Calculated properties

monoclinic ZrO2 [P21/c], N on O's site next to interstitial H, charge -1, spin 1/2, on the O site with 3 Zr at a mean 2.09 Å, about C1 symmetry, nucleus: Zr with 7 O at 2.05 to 2.30 Å, 5.77 Å from the atom with the most spin by r²SCAN on HSE06 geometries (remark: hardly checked against measurements for such a metal; this charge is never the stable one; the orbital term is left out, and may be large; the isotropic part lacks core polarization; in a test radical the isotropic part was over 25% off the all-electron value) => ⁹¹Zr dipolar hyperfine term T (A∥ = a_iso + 2T) 0.50 MHz